Simulation summary

## Sc2Ge2Se5, ultrathin sheet
r2SCAN+rVV10 results
ionization potential: 5.78 eV

## SnSiSe4 (space group F-43m, No. 216)
revPBE results
remark: without LO-TO splitting
top optical phonon: 333 cm⁻¹

## SbNbC2, ultrathin sheet, uniaxial strain ε_yy = -2.4%, y in-plane and ⊥ shortest lattice vector
LDA results
calculated smallest direct gap: 1.536 eV

## SiTi (space group I-4m2), on the lattice of SiGa
GGA-PBEsol results
calculated band gap: 0.00 eV
measured: unstrained SiTi (Pnma): band gap = 0 eV (metallic, no gap)